DFT results

We ran PET-OMat-S (machine-learned potential) on Ag2Ba2IBr5 in Cm and found that its speed of sound (shear waves, polycrystal) is 1.250 km s⁻¹ and its Debye temperature from elastic wave velocities is 125.6 K.

We ran LDA on Cd3ZnTe4 in P3m1 (remark: without LO-TO splitting) and found that its highest-frequency Γ mode without LO–TO splitting is 194 cm^-1.